Relaxed structures from a DFT study of these cases:
- HfCl4 adsorbed on a full inhibitor layer of (dimethylamino)trimethylsilane (bound by SiMe3(NMe2) + H* → SiC3H9* + C2H7N; 3.3 per nm²) on Si0.5Ge0.5(100), with OH on each dimer's Si and H on its Ge, on alternate sides of the row
- the reaction O-[C3H9Si]* + HfCl4 → O-HfCl3* + [C3H9Si]Cl at a full inhibitor layer of (dimethylamino)trimethylsilane (bound by SiMe3(NMe2) + H* → SiC3H9* + C2H7N; 3.3 per nm²) on Si0.5Ge0.5(100), with OH on each dimer's Si and H on its Ge, on alternate sides of the row
- HfCl4 adsorbed on a full inhibitor layer of (dimethylamino)trimethylsilane (bound by SiMe3(NMe2) + H* → SiC3H9* + C2H7N; 3.3 per nm²), less one molecule per cell, on Si0.5Ge0.5(100), with OH on each dimer's Si and H on its Ge, on alternate sides of the row
- the reaction O-H* + HfCl4 → O-HfCl3* + HCl at a full inhibitor layer of (dimethylamino)trimethylsilane (bound by SiMe3(NMe2) + H* → SiC3H9* + C2H7N; 3.3 per nm²), less one molecule per cell, on Si0.5Ge0.5(100), with OH on each dimer's Si and H on its Ge, on alternate sides of the row
- the reaction O-[C3H9Si]* + HfCl4 → O-HfCl3* + [C3H9Si]Cl at a full inhibitor layer of (dimethylamino)trimethylsilane (bound by SiMe3(NMe2) + H* → SiC3H9* + C2H7N; 3.3 per nm²), less one molecule per cell, on Si0.5Ge0.5(100), with OH on each dimer's Si and H on its Ge, on alternate sides of the row

They can include metastable forms and reference structures, such as a clean host or a free molecule. Learned potentials proposed many of the starting structures, and made any amorphous part.

A slab (C12Cl4Ge28H56HfO4Si32), relaxed in r2SCAN+rVV10 with the first 32 atoms held:
137
Lattice="11.0667 0 0 0 11.0667 0 0 0 32.5" pbc="T T F"
H 3.598 0.842 6.015
H 9.121 0.841 6.005
H 4.704 1.916 6.021
H 10.257 1.954 6.036
H 0.807 3.582 6.037
H 6.372 3.599 6.016
H 1.93 4.685 6.029
H 7.483 4.721 6.046
H 9.133 6.326 6.044
H 3.584 6.371 6
H 4.724 7.489 6.036
H 10.237 7.505 6.044
H 0.831 9.102 6.049
H 6.342 9.119 6.042
H 1.928 10.234 6.016
H 7.467 10.225 6.018
Ge 2.767 0 6.959
Ge 8.3 0 6.959
Si 0 2.767 6.959
Ge 5.533 2.767 6.959
Ge 2.767 5.533 6.959
Si 8.3 5.533 6.959
Si 0 8.3 6.959
Si 5.533 8.3 6.959
Si 1.383 1.383 8.343
Ge 6.917 1.383 8.343
Si 4.15 4.15 8.343
Ge 9.683 4.15 8.343
Si 1.383 6.917 8.343
Si 6.917 6.917 8.343
Ge 4.15 9.683 8.343
Ge 9.683 9.683 8.343
Si 2.723 2.809 9.67
Si 0.046 5.516 9.702
Ge 5.538 5.53 9.729
Ge 2.756 8.276 9.739
Si 8.256 8.304 9.684
Si 5.547 11.048 9.713
Ge 0.003 0.042 9.768
Ge 8.333 2.74 9.783
Ge 4.112 1.386 10.982
Ge 9.656 6.902 10.987
Si 1.367 4.13 11.125
Si 6.943 4.157 11.071
Si 1.406 9.693 11.065
Si 9.712 1.402 11.225
Ge 4.16 6.922 11.221
Ge 6.905 9.665 11.162
Ge 5.533 2.768 12.367
Si 8.285 5.544 12.375
Ge 11.05 8.319 12.368
Si 2.777 11.057 12.367
Si 0.036 2.772 12.567
Ge 2.724 5.491 12.606
Si 5.539 8.309 12.638
Ge 8.334 11.059 12.624
Si 1.436 1.288 13.808
Ge 6.816 1.41 13.937
Ge 4.227 4.091 13.939
Ge 9.666 4.251 13.868
Si 6.968 6.837 13.853
Ge 1.274 6.964 13.935
Si 9.775 9.624 13.903
Si 4.109 9.784 13.854
Ge 3.237 2.191 15.097
Ge 7.79 3.307 15.099
Si 6.094 5.032 15.128
Ge 8.784 7.799 15.086
Ge 2.265 8.875 15.064
Si 0.53 10.568 15.075
Si 4.987 0.471 15.179
Si 10.518 6.064 15.206
H 2.951 5.959 16.038
H 8.46 0.341 16.176
H 5.193 8.227 16.23
H 10.774 2.722 16.259
H 2.774 2.55 16.518
H 8.353 8.207 16.504
H 2.588 8.606 16.539
H 8.125 3.03 16.572
O 5.353 0.089 16.733
O 5.84 5.305 16.726
O 0.3 10.869 16.67
O 10.847 5.679 16.763
C 3.081 5.815 17.115
C 8.643 0.286 17.254
C 10.808 2.492 17.328
H 2.83 4.774 17.333
C 5.257 7.997 17.298
Si 4.814 6.227 17.64
H 2.344 6.45 17.607
H 6.283 8.209 17.608
H 8.39 10.339 17.576
Si 10.406 0.711 17.664
H 7.944 0.976 17.728
H 0.745 2.738 17.683
H 10.104 3.164 17.82
H 10.446 8.573 17.794
H 4.596 8.694 17.811
H 2.519 0.487 17.859
H 4.514 2.969 17.893
H 6.237 2.703 18.133
H 8.088 6.634 18.127
Si 4.973 0.557 18.277
Si 10.513 6.145 18.32
H 8.346 4.912 18.366
H 0.957 8.132 18.431
C 5.243 2.388 18.462
C 10.952 7.943 18.53
C 3.196 0.134 18.64
C 8.698 5.904 18.662
H 3.035 10.124 18.741
H 1.489 5.053 19.256
H 6.177 9.675 19.303
C 10.81 0.279 19.44
C 5.045 5.844 19.447
H 5.142 2.667 19.515
C 0.439 5.134 19.536
H 10.647 8.287 19.523
H 0.537 10.6 19.477
C 6.054 10.737 19.519
H 7.051 0.108 19.59
H 2.889 0.602 19.581
H 0.045 4.126 19.664
H 4.66 4.855 19.702
H 6.096 5.885 19.74
H 8.504 6.022 19.732
H 0.087 1.157 19.993
H 4.499 6.578 20.047
H 9.941 10.938 19.961
Cl 8.336 2.737 20.439
H 0.395 5.632 20.509
H 5.572 10.812 20.499
Hf 7.558 1.8 22.395
Cl 5.261 1.977 22.504
Cl 8.223 10.673 22.611
Cl 8.453 2.985 24.148

A slab (C12Cl4Ge28H56HfO4Si32), relaxed in r2SCAN+rVV10 with the first 32 atoms held:
137
Lattice="11.0667 0 0 0 11.0667 0 0 0 32.5" pbc="T T F"
H 3.598 0.842 6.015
H 9.121 0.841 6.005
H 4.704 1.916 6.021
H 10.257 1.954 6.036
H 0.807 3.582 6.037
H 6.372 3.599 6.016
H 1.93 4.685 6.029
H 7.483 4.721 6.046
H 9.133 6.326 6.044
H 3.584 6.371 6
H 4.724 7.489 6.036
H 10.237 7.505 6.044
H 0.831 9.102 6.049
H 6.342 9.119 6.042
H 1.928 10.234 6.016
H 7.467 10.225 6.018
Ge 2.767 0 6.959
Ge 8.3 0 6.959
Si 0 2.767 6.959
Ge 5.533 2.767 6.959
Ge 2.767 5.533 6.959
Si 8.3 5.533 6.959
Si 0 8.3 6.959
Si 5.533 8.3 6.959
Si 1.383 1.383 8.343
Ge 6.917 1.383 8.343
Si 4.15 4.15 8.343
Ge 9.683 4.15 8.343
Si 1.383 6.917 8.343
Si 6.917 6.917 8.343
Ge 4.15 9.683 8.343
Ge 9.683 9.683 8.343
Si 2.723 2.808 9.67
Si 0.046 5.516 9.702
Ge 5.538 5.531 9.727
Ge 2.754 8.279 9.739
Si 8.255 8.306 9.683
Si 5.546 11.049 9.714
Ge 0.004 0.041 9.768
Ge 8.335 2.738 9.782
Ge 4.109 1.385 10.983
Ge 9.658 6.904 10.983
Si 1.366 4.127 11.124
Si 6.944 4.155 11.065
Si 1.406 9.696 11.07
Si 9.712 1.399 11.228
Ge 4.161 6.926 11.218
Ge 6.906 9.667 11.162
Ge 5.535 2.767 12.361
Si 8.285 5.543 12.365
Ge 11.047 8.32 12.369
Si 2.775 11.06 12.376
Si 0.037 2.768 12.57
Ge 2.724 5.492 12.597
Si 5.539 8.313 12.635
Ge 8.334 11.059 12.629
Si 1.434 1.289 13.826
Si 6.969 6.836 13.839
Ge 6.813 1.414 13.938
Ge 4.228 4.094 13.925
Ge 9.664 4.25 13.859
Ge 1.277 6.962 13.927
Si 9.774 9.62 13.912
Si 4.113 9.788 13.859
Ge 3.244 2.204 15.099
Ge 7.785 3.319 15.093
Si 6.087 5.04 15.116
Ge 8.781 7.786 15.083
Ge 2.272 8.867 15.063
Si 0.534 10.555 15.087
Si 4.987 0.476 15.187
Si 10.524 6.059 15.194
H 8.465 0.408 16.072
H 2.926 5.888 16.079
H 10.749 2.705 16.235
H 5.231 8.233 16.239
H 2.812 2.602 16.519
H 8.322 8.161 16.5
H 2.589 8.589 16.538
H 8.127 3.054 16.565
O 5.341 0.093 16.743
O 5.828 5.32 16.711
O 10.871 5.672 16.748
O 0.295 10.835 16.688
C 8.619 0.286 17.148
C 3.07 5.821 17.161
C 10.811 2.462 17.3
C 5.248 8.009 17.31
H 8.367 10.318 17.394
H 2.8 4.806 17.464
Si 10.366 0.691 17.632
H 7.898 0.935 17.644
H 0.77 2.669 17.615
Si 4.815 6.237 17.646
H 2.355 6.508 17.617
H 6.253 8.244 17.672
H 10.15 3.155 17.822
H 4.549 8.695 17.789
H 4.82 3 17.851
H 10.063 8.543 17.903
H 2.565 0.997 18.045
H 8.065 6.153 17.952
H 0.719 8.283 18.148
Si 4.995 0.562 18.296
H 6.464 2.591 18.317
Si 10.524 6.136 18.301
H 2.847 10.362 18.374
C 5.413 2.364 18.512
C 10.792 7.968 18.478
C 3.18 0.305 18.625
H 8.557 4.648 18.716
C 8.749 5.724 18.687
H 0.684 4.183 19.281
C 10.64 0.296 19.433
C 5.085 5.839 19.444
H 7.05 10.665 19.352
H 5.199 2.664 19.541
C 0.563 5.241 19.515
H 10.686 8.258 19.527
C 5.975 10.635 19.536
H 0.628 0.12 19.647
H 1.56 5.682 19.578
H 5.668 9.59 19.58
H 2.968 0.476 19.684
H 4.645 4.88 19.716
H 6.146 5.812 19.697
H 8.489 6.134 19.668
H 10.08 10.48 19.745
H 10.309 1.138 20.049
H 4.612 6.609 20.06
H 5.797 0.003 20.525
H 0.1 5.301 20.505
Cl 2.559 8.563 20.755
Cl 10.433 7.498 22.495
Hf 1.669 7.559 22.626
Cl 2.529 5.439 22.845
Cl 2.259 8.801 24.468

A slab (C12Cl4Ge28H56HfO4Si32), relaxed in r2SCAN+rVV10 with the first 32 atoms held:
137
Lattice="11.0667 0 0 0 11.0667 0 0 0 32.5" pbc="T T F"
H 3.598 0.842 6.015
H 9.121 0.841 6.005
H 4.704 1.916 6.021
H 10.257 1.954 6.036
H 0.807 3.582 6.037
H 6.372 3.599 6.016
H 1.93 4.685 6.029
H 7.483 4.721 6.046
H 9.133 6.326 6.044
H 3.584 6.371 6
H 4.724 7.489 6.036
H 10.237 7.505 6.044
H 0.831 9.102 6.049
H 6.342 9.119 6.042
H 1.928 10.234 6.016
H 7.467 10.225 6.018
Ge 2.767 0 6.959
Ge 8.3 0 6.959
Si 0 2.767 6.959
Ge 5.533 2.767 6.959
Ge 2.767 5.533 6.959
Si 8.3 5.533 6.959
Si 0 8.3 6.959
Si 5.533 8.3 6.959
Si 1.383 1.383 8.343
Ge 6.917 1.383 8.343
Si 4.15 4.15 8.343
Ge 9.683 4.15 8.343
Si 1.383 6.917 8.343
Si 6.917 6.917 8.343
Ge 4.15 9.683 8.343
Ge 9.683 9.683 8.343
Si 2.723 2.808 9.671
Si 0.046 5.516 9.703
Ge 5.539 5.53 9.73
Ge 2.756 8.277 9.739
Si 8.255 8.305 9.684
Si 5.546 11.049 9.714
Ge 0.003 0.042 9.769
Ge 8.333 2.741 9.784
Ge 4.112 1.387 10.985
Ge 9.656 6.902 10.987
Si 1.366 4.129 11.126
Si 6.943 4.157 11.073
Si 1.407 9.694 11.066
Si 9.711 1.403 11.227
Ge 4.161 6.923 11.222
Ge 6.905 9.666 11.163
Ge 5.533 2.768 12.372
Si 8.285 5.545 12.376
Ge 11.05 8.319 12.367
Si 2.777 11.057 12.37
Si 0.034 2.772 12.571
Ge 2.724 5.491 12.605
Si 5.539 8.311 12.64
Ge 8.332 11.061 12.626
Si 1.436 1.289 13.812
Ge 6.813 1.41 13.945
Ge 4.226 4.095 13.941
Ge 9.664 4.252 13.872
Si 6.97 6.839 13.853
Ge 1.274 6.962 13.932
Si 9.776 9.624 13.901
Si 4.109 9.785 13.859
Ge 3.235 2.196 15.1
Ge 7.785 3.312 15.104
Si 6.091 5.039 15.132
Ge 8.787 7.801 15.086
Ge 2.264 8.87 15.066
Si 0.531 10.565 15.076
Si 4.984 0.47 15.191
Si 10.523 6.064 15.209
H 2.921 5.915 16.117
H 8.459 0.36 16.158
H 10.771 2.707 16.238
H 5.204 8.229 16.211
H 2.768 2.568 16.516
H 8.349 8.218 16.498
H 2.582 8.592 16.54
H 8.12 3.039 16.577
O 5.34 0.082 16.745
O 5.84 5.322 16.728
O 0.295 10.865 16.67
O 10.869 5.681 16.765
C 8.638 0.287 17.235
C 3.088 5.813 17.193
C 10.803 2.488 17.31
C 5.252 8.021 17.284
H 2.851 4.78 17.461
H 8.39 10.333 17.537
H 6.264 8.266 17.614
Si 10.398 0.71 17.657
H 7.931 0.963 17.718
H 0.74 2.74 17.663
Si 4.834 6.251 17.654
H 2.365 6.463 17.687
H 4.565 2.966 17.835
H 10.098 3.166 17.792
H 10.408 8.583 17.811
H 4.563 8.713 17.769
H 2.498 0.63 17.889
H 8.074 6.584 17.999
H 6.265 2.678 18.18
Si 4.954 0.554 18.288
Si 10.498 6.15 18.312
H 8.346 4.89 18.379
H 0.934 8.143 18.406
C 5.25 2.384 18.455
C 10.932 7.948 18.529
C 3.162 0.171 18.624
C 8.677 5.906 18.606
H 2.959 10.164 18.613
C 10.784 0.277 19.436
H 1.458 5.166 19.406
H 5.088 2.68 19.495
C 5.12 5.898 19.46
H 10.648 8.28 19.532
H 5.846 9.639 19.525
H 0.524 10.612 19.482
H 7.051 10.93 19.475
H 2.88 0.551 19.611
H 0.062 4.102 19.598
C 0.379 5.144 19.567
C 5.985 10.72 19.558
H 4.853 4.872 19.716
H 6.161 6.068 19.74
H 8.449 6.107 19.658
H 9.916 10.917 19.943
H 0.033 1.158 20
H 4.499 6.566 20.065
Cl 8.352 2.674 20.412
H 5.657 11.063 20.545
H 0.184 5.577 20.553
Cl 5.159 3.004 22.399
Hf 7.418 3.459 22.362
Cl 7.787 5.723 22.557
Cl 8.417 2.389 24.133

A slab (C12Ge28H56O4Si32), relaxed in r2SCAN+rVV10 with the first 32 atoms held:
132
Lattice="11.0667 0 0 0 11.0667 0 0 0 27.5" pbc="T T F"
H 3.598 0.842 6.015
H 9.121 0.841 6.005
H 4.704 1.916 6.021
H 10.257 1.954 6.036
H 0.807 3.582 6.037
H 6.372 3.599 6.016
H 1.93 4.685 6.029
H 7.483 4.721 6.046
H 9.133 6.326 6.044
H 3.584 6.371 6
H 4.724 7.489 6.036
H 10.237 7.505 6.044
H 0.831 9.102 6.049
H 6.342 9.119 6.042
H 1.928 10.234 6.016
H 7.467 10.225 6.018
Ge 2.767 0 6.959
Ge 8.3 0 6.959
Si 0 2.767 6.959
Ge 5.533 2.767 6.959
Ge 2.767 5.533 6.959
Si 8.3 5.533 6.959
Si 0 8.3 6.959
Si 5.533 8.3 6.959
Si 1.383 1.383 8.343
Ge 6.917 1.383 8.343
Si 4.15 4.15 8.343
Ge 9.683 4.15 8.343
Si 1.383 6.917 8.343
Si 6.917 6.917 8.343
Ge 4.15 9.683 8.343
Ge 9.683 9.683 8.343
Si 2.722 2.808 9.669
Si 0.046 5.516 9.702
Ge 5.538 5.531 9.728
Ge 2.755 8.278 9.74
Si 8.255 8.305 9.683
Si 5.546 11.049 9.714
Ge 0.003 0.041 9.768
Ge 8.334 2.74 9.784
Ge 4.109 1.386 10.982
Ge 9.657 6.904 10.983
Si 1.366 4.128 11.125
Si 6.942 4.157 11.068
Si 1.406 9.695 11.068
Si 9.712 1.4 11.227
Ge 4.161 6.924 11.221
Ge 6.905 9.666 11.162
Ge 5.531 2.768 12.363
Si 8.284 5.547 12.369
Ge 11.049 8.319 12.367
Si 2.776 11.059 12.373
Si 0.036 2.769 12.569
Ge 2.724 5.491 12.602
Si 5.539 8.313 12.638
Ge 8.334 11.058 12.626
Si 1.435 1.288 13.821
Si 6.971 6.839 13.848
Ge 6.81 1.412 13.933
Ge 4.226 4.093 13.934
Ge 9.663 4.252 13.859
Ge 1.274 6.961 13.93
Si 9.776 9.622 13.907
Si 4.11 9.787 13.859
Ge 3.241 2.197 15.102
Ge 7.783 3.314 15.087
Si 6.092 5.038 15.12
Ge 8.789 7.792 15.087
Ge 2.265 8.869 15.064
Si 0.532 10.56 15.084
Si 4.987 0.475 15.187
Si 10.521 6.057 15.2
H 8.467 0.367 16.036
H 2.939 5.936 16.035
H 5.215 8.219 16.149
H 10.786 2.704 16.167
H 2.8 2.565 16.528
H 8.359 8.182 16.509
H 2.582 8.595 16.539
H 8.116 3.046 16.559
O 5.347 0.101 16.743
O 5.842 5.316 16.719
O 0.293 10.851 16.684
O 10.857 5.664 16.755
C 8.613 0.294 17.117
C 3.085 5.819 17.112
C 10.797 2.493 17.24
C 5.259 8.022 17.225
H 2.855 4.779 17.357
H 8.367 10.336 17.408
Si 10.354 0.727 17.6
H 7.883 0.959 17.578
H 0.734 2.725 17.605
Si 4.819 6.262 17.612
H 2.345 6.453 17.601
H 6.276 8.251 17.551
H 10.1 3.19 17.705
H 4.583 8.731 17.702
H 2.543 0.63 17.936
H 4.657 2.982 17.922
H 10.365 8.539 17.884
H 8.069 6.431 18.038
H 6.354 2.651 18.23
Si 5.005 0.547 18.302
Si 10.517 6.095 18.319
H 0.923 8.114 18.398
C 5.337 2.368 18.516
H 8.412 4.77 18.494
C 10.931 7.895 18.561
C 3.215 0.185 18.673
C 8.71 5.808 18.665
H 2.998 10.181 18.7
H 1.513 5.043 19.269
C 10.609 0.376 19.409
C 5.055 5.935 19.427
H 5.944 9.592 19.431
H 7.122 10.907 19.436
C 0.453 5.077 19.521
C 6.061 10.672 19.519
H 5.203 2.641 19.566
H 0.091 4.052 19.6
H 10.688 8.191 19.585
H 0.59 0.47 19.696
H 2.958 0.598 19.653
H 4.776 4.915 19.696
H 8.495 6.047 19.71
H 6.087 6.099 19.739
H 10.27 10.443 19.681
H 10.034 1.096 19.999
H 4.419 6.617 19.999
H 0.364 5.535 20.511
H 5.74 10.955 20.527

A slab (C12Ge28H56O4Si32), relaxed in r2SCAN+rVV10 with the first 32 atoms held:
132
Lattice="11.0667 0 0 0 11.0667 0 0 0 27.5" pbc="T T F"
H 3.598 0.842 6.015
H 9.121 0.841 6.005
H 4.704 1.916 6.021
H 10.257 1.954 6.036
H 0.807 3.582 6.037
H 6.372 3.599 6.016
H 1.93 4.685 6.029
H 7.483 4.721 6.046
H 9.133 6.326 6.044
H 3.584 6.371 6
H 4.724 7.489 6.036
H 10.237 7.505 6.044
H 0.831 9.102 6.049
H 6.342 9.119 6.042
H 1.928 10.234 6.016
H 7.467 10.225 6.018
Ge 2.767 0 6.959
Ge 8.3 0 6.959
Si 0 2.767 6.959
Ge 5.533 2.767 6.959
Ge 2.767 5.533 6.959
Si 8.3 5.533 6.959
Si 0 8.3 6.959
Si 5.533 8.3 6.959
Si 1.383 1.383 8.343
Ge 6.917 1.383 8.343
Si 4.15 4.15 8.343
Ge 9.683 4.15 8.343
Si 1.383 6.917 8.343
Si 6.917 6.917 8.343
Ge 4.15 9.683 8.343
Ge 9.683 9.683 8.343
Si 2.722 2.808 9.67
Si 0.046 5.515 9.702
Ge 5.538 5.531 9.728
Ge 2.756 8.277 9.74
Si 8.255 8.305 9.683
Si 5.546 11.049 9.714
Ge 0.004 0.041 9.768
Ge 8.334 2.74 9.784
Ge 4.109 1.385 10.982
Ge 9.657 6.904 10.983
Si 1.366 4.128 11.125
Si 6.943 4.157 11.069
Si 1.407 9.695 11.068
Si 9.713 1.4 11.227
Ge 4.161 6.923 11.221
Ge 6.905 9.666 11.161
Ge 5.531 2.768 12.363
Si 8.285 5.547 12.37
Ge 11.048 8.319 12.366
Si 2.776 11.059 12.374
Si 0.037 2.769 12.57
Ge 2.723 5.491 12.602
Si 5.539 8.312 12.638
Ge 8.334 11.058 12.624
Si 1.436 1.287 13.821
Si 6.97 6.838 13.85
Ge 6.813 1.411 13.932
Ge 4.225 4.091 13.934
Ge 9.666 4.253 13.86
Ge 1.274 6.963 13.929
Si 9.776 9.621 13.905
Si 4.111 9.787 13.859
Ge 3.244 2.193 15.102
Ge 7.786 3.313 15.086
Si 6.091 5.034 15.12
Ge 8.789 7.793 15.087
Ge 2.265 8.87 15.063
Si 0.53 10.559 15.084
Si 4.991 0.473 15.186
Si 10.523 6.06 15.203
H 2.937 5.919 16.035
H 8.447 0.339 16.082
H 10.786 2.7 16.146
H 5.21 8.21 16.153
H 2.803 2.559 16.528
H 8.358 8.188 16.509
H 2.581 8.594 16.538
H 8.118 3.049 16.56
O 5.359 0.101 16.741
O 5.837 5.305 16.719
O 0.286 10.85 16.684
O 10.86 5.671 16.758
C 3.079 5.815 17.114
C 8.612 0.301 17.162
C 10.805 2.499 17.221
C 5.259 8.009 17.227
H 2.834 4.781 17.374
H 6.281 8.229 17.546
H 8.362 10.356 17.492
Si 10.364 0.738 17.604
H 7.896 0.988 17.614
H 0.745 2.733 17.575
Si 4.814 6.251 17.613
H 2.345 6.465 17.592
H 10.113 3.203 17.684
H 4.595 8.723 17.713
H 2.541 0.602 17.928
H 10.277 8.551 17.921
H 4.584 2.978 17.981
H 8.068 6.348 17.997
H 6.304 2.673 18.173
Si 5.004 0.542 18.299
Si 10.522 6.109 18.321
H 0.878 8.163 18.303
C 5.312 2.368 18.519
C 10.909 7.917 18.548
H 8.458 4.734 18.572
C 3.217 0.154 18.66
C 8.72 5.791 18.671
H 3.013 10.147 18.673
C 10.648 0.409 19.413
H 1.545 5.186 19.351
C 5.057 5.915 19.425
H 6.051 9.607 19.379
H 0.199 4.059 19.533
C 0.472 5.115 19.529
C 6.065 10.687 19.525
H 7.104 11.016 19.518
H 2.955 0.55 19.646
H 5.24 2.622 19.581
H 10.737 8.202 19.589
H 0.633 0.51 19.682
H 4.774 4.896 19.69
H 6.093 6.07 19.728
H 8.485 6.095 19.696
H 10.316 10.479 19.705
H 10.081 1.136 20.001
H 4.431 6.597 20.007
H 0.279 5.507 20.533
H 5.663 10.886 20.524

A slab (C12Ge28H56O4Si32), relaxed in r2SCAN+rVV10 with the first 32 atoms held:
132
Lattice="11.0667 0 0 0 11.0667 0 0 0 27.5" pbc="T T F"
H 3.598 0.842 6.015
H 9.121 0.841 6.005
H 4.704 1.916 6.021
H 10.257 1.954 6.036
H 0.807 3.582 6.037
H 6.372 3.599 6.016
H 1.93 4.685 6.029
H 7.483 4.721 6.046
H 9.133 6.326 6.044
H 3.584 6.371 6
H 4.724 7.489 6.036
H 10.237 7.505 6.044
H 0.831 9.102 6.049
H 6.342 9.119 6.042
H 1.928 10.234 6.016
H 7.467 10.225 6.018
Ge 2.767 0 6.959
Ge 8.3 0 6.959
Si 0 2.767 6.959
Ge 5.533 2.767 6.959
Ge 2.767 5.533 6.959
Si 8.3 5.533 6.959
Si 0 8.3 6.959
Si 5.533 8.3 6.959
Si 1.383 1.383 8.343
Ge 6.917 1.383 8.343
Si 4.15 4.15 8.343
Ge 9.683 4.15 8.343
Si 1.383 6.917 8.343
Si 6.917 6.917 8.343
Ge 4.15 9.683 8.343
Ge 9.683 9.683 8.343
Si 2.722 2.808 9.67
Si 0.047 5.515 9.702
Ge 5.538 5.53 9.728
Ge 2.755 8.278 9.74
Si 8.255 8.305 9.683
Si 5.546 11.049 9.714
Ge 0.003 0.041 9.768
Ge 8.334 2.739 9.784
Ge 4.109 1.386 10.984
Ge 9.658 6.904 10.983
Si 1.367 4.128 11.126
Si 6.943 4.156 11.068
Si 1.406 9.695 11.068
Si 9.712 1.399 11.227
Ge 4.162 6.924 11.221
Ge 6.905 9.667 11.162
Ge 5.531 2.769 12.365
Si 8.287 5.546 12.367
Ge 11.049 8.318 12.367
Si 2.775 11.059 12.374
Si 0.037 2.768 12.569
Ge 2.725 5.491 12.602
Si 5.54 8.313 12.637
Ge 8.333 11.058 12.627
Si 1.435 1.288 13.823
Si 6.974 6.84 13.844
Ge 6.809 1.411 13.936
Ge 4.228 4.096 13.937
Ge 9.664 4.249 13.859
Ge 1.274 6.96 13.929
Si 9.778 9.621 13.907
Si 4.109 9.785 13.859
Ge 3.242 2.199 15.103
Ge 7.784 3.313 15.088
Si 6.098 5.041 15.119
Ge 8.791 7.79 15.087
Ge 2.266 8.865 15.064
Si 0.534 10.558 15.086
Si 4.983 0.474 15.187
Si 10.523 6.055 15.199
H 8.47 0.393 16.025
H 2.941 5.938 16.068
H 5.227 8.225 16.147
H 10.8 2.705 16.183
H 2.805 2.57 16.529
H 8.361 8.179 16.51
H 2.579 8.584 16.537
H 8.115 3.046 16.561
O 5.335 0.094 16.743
O 5.861 5.328 16.717
O 0.294 10.847 16.686
O 10.86 5.66 16.752
C 8.616 0.29 17.104
C 3.108 5.812 17.141
C 5.259 8.036 17.224
C 10.799 2.489 17.255
H 2.902 4.765 17.378
H 8.381 10.321 17.364
Si 10.353 0.721 17.601
H 7.88 0.934 17.584
H 0.73 2.722 17.634
Si 4.843 6.272 17.619
H 6.265 8.292 17.566
H 10.095 3.183 17.716
H 2.367 6.427 17.652
H 4.56 8.733 17.685
H 4.8 2.975 17.85
H 10.418 8.536 17.892
H 2.532 0.764 17.992
H 8.095 6.508 18.09
Si 4.991 0.533 18.304
Si 10.536 6.09 18.321
H 6.425 2.578 18.386
H 0.976 8.082 18.379
C 5.369 2.343 18.536
H 8.397 4.815 18.45
C 10.984 7.882 18.56
H 2.928 10.22 18.571
C 3.192 0.211 18.663
C 8.725 5.834 18.674
H 1.491 4.905 19.196
H 7.088 10.684 19.32
C 10.591 0.357 19.41
C 5.105 5.95 19.432
C 0.458 5.044 19.511
H 5.742 9.564 19.545
C 6.018 10.619 19.516
H 5.107 2.638 19.556
H 10.764 8.184 19.588
H 0.574 0.415 19.702
H 2.966 0.52 19.688
H 0.016 4.058 19.659
H 4.874 4.918 19.698
H 8.528 6.021 19.734
H 6.131 6.159 19.735
H 10.217 10.436 19.679
H 10.037 1.094 20
H 4.444 6.6 20.013
H 0.472 5.546 20.482
H 5.842 11.03 20.515
